- In replacing Cu at the (211) twin in θ CuAl₂, A = 0.74 nm² per solute: RPBE (remark: not checked against measurements; a lower, rearranged form isn't counted) ΔE_seg for the lowest-energy segregation site, bulk CuAl₂ substitutional reference (negative = attractive) -0.34 eV